Formula  Space group  Case  measured  Method  Néel temperature from energy mapping [K]
MnPtF6  Fm-3m  transition: Néel  -  r2SCAN+U fit to orders, Monte Carlo  61
FeKI4  P4/nbm  transition: Néel  -  r2SCAN+rVV10 fit to orders, Monte Carlo  126
FeF3 (iron trifluoride)  P6_322  transition: Néel  FeF3 (R-3c): Néel temperature = 362 K (single crystal, approximate; canted antiferromagnet)  r2SCAN+U fit to orders, Monte Carlo  325
RbCoF4  P4/mbm  -  -  r2SCAN+U fit to orders, Monte Carlo  194